orthorhombic CdRuGa [Cmcm] by PET-OMat-S (machine-learned potential) => lowest optical phonon at the zone centre (negative if imaginary) 32.69 cm⁻¹